First-principles data

Fe5Co2 (space group Fmmm) | MACE-MPA-0 (machine-learned potential) | shear modulus (Hill average) 94.90 GPa | Young's modulus (Hill average) 247.3 GPa | Poisson's ratio (Hill average) 0.303
CsTlClI (space group P4mm) | r2SCAN | computed band gap 3.07 eV
C15 Fe₂Hf (space group Fd3̄m), neutral Hf antisite on the Fe site (Hf_Fe), 24-atom supercell | PBE | density of states within about 0.4 eV of the Fermi level 0.837 states/eV per atom | spin polarisation near the Fermi level -5.01 % | net spin moment of the cell 22.03 μB | largest spin moment on one atom 1.878 μB
SnHfIn₂Cu₂O₈ (space group Imm2) | rSCAN | density of states within about 0.4 eV of the Fermi level 0.223 states/eV per atom | spin polarisation near the Fermi level -63.51 % | largest spin moment on one atom 0.163 μB
AlScB₂N₄ (space group Pm) | PBEsol (remark: doubtful: the cell and its end members may not have kept one structure) | energy of mixing from AlBN2 and ScBN2 in the Pmc21 structure 58.80 meV/atom
Cd₃MgS₄(010) surface (space group P2₁/m), 3.8 Å thick layer | PBEsol | surface energy 0.56 J/m²
ZrSn2S6 (space group C2/m), sheet, 1 layer | LDA | electron affinity 5.93 eV
TiGeO₄(001) surface (space group P4̄2₁m), 11.8 Å thick layer | PBEsol | electron affinity 4.35 eV
ZrGeO₄, (001) thin film, about 11 Å thick, with selenium in place of the outermost oxygen | PBEsol | ionization energy 4.87 eV
zinc-blende InP (space group F4̄3m), Pb atom occupying an In lattice site (Pb_In), 1 out of 27 | PBEsol (remark: doubtful) | substitution energy 1.36 eV
HfSn2S4Se2, neutral Se-on-S antisite (site 3 of 4) in a sheet, 27-atom cell | PBE | computed widest gap near the Fermi level 0.684 eV | computed gap between filled and empty levels 0.684 eV
TaSnTe4 (space group P2/m) | PBE+D3(BJ) | density of states within about 0.2 eV of the Fermi level 0.424 states/eV per atom
MoW₂Si₆(001) surface (space group Immm), 14.5 Å thick layer | LDA | density of states within about 0.2 eV of the Fermi level 0.437 states/eV per atom
SnMg₂Li(010) surface (space group Cm), 8.1 Å thick layer | PBEsol (remark: doubtful: it includes the strain energy of another functional's geometry) | surface energy 0.52 J/m²
Ga₂In₃P₃As₂(010) surface (space group Imm2), 4.0 Å thick layer | r2SCAN (remark: doubtful: it includes the strain energy of another functional's geometry) | surface energy 0.56 J/m²
HfSn3O8 (space group C222), N substituting for O (site 3 of 3), 4.17% N | B3LYP | computed widest gap near the Fermi level 3.309 eV | computed gap between filled and empty levels 3.309 eV | net spin moment of the cell 1 μB | largest spin moment on one atom 0.625 μB
CuScTe₂ (space group P3m1) | PBE | lowest optical phonon at the zone centre (negative if imaginary) 66.71 cm⁻¹
TaCuS₃(001) surface (space group Pnma), 11.7 Å thick layer | PBEsol | electron affinity 5.18 eV
Al₂B₃As₃P₂ (space group Cm) | PBEsol | density 3.882 g/cm³ | mean distance to the nearest neighbour 2.104 Å | lattice constant a 12.00 Å | lattice constant b 3.503 Å | lattice constant c 8.706 Å | β of the conventional cell 119.3 °
Zr₂GeSiO₈ (space group I4̄), neutral missing O atom (V_O) (next to 1 Si), 24-atom supercell | PBEsol | computed widest gap near the Fermi level 2.050 eV | computed gap between filled and empty levels 2.050 eV
cubic ZrCs₂I₆, Sb atom occupying a Zr lattice site (Sb_Zr), 1 out of 4 | PBEsol (remark: doubtful: the moment doesn't fit the electron count, so bands are partly filled on this k-mesh) | computed widest gap near the Fermi level 1.397 eV | computed gap between filled and empty levels 0.000 eV
BiNaF₆ (space group Fm3̄m), neutral missing Bi atom (V_Bi), 32-atom supercell | PBEsol (remark: doubtful) | net spin moment of the cell 5 μB
ZrNbO4 (space group P-4m2), Ta substituting for Zr, 1 in 4 | PET-OMat-S (machine-learned potential) | substitution energy 2.68 eV
Si (space group Cmcm), neutral H in an interstitial position (Hᵢ), +1% biaxial (112̄0) strain, 32-atom supercell, elemental reference states | PW91 (remark: doubtful: it includes the strain energy of another functional's geometry) | formation energy 1.49 eV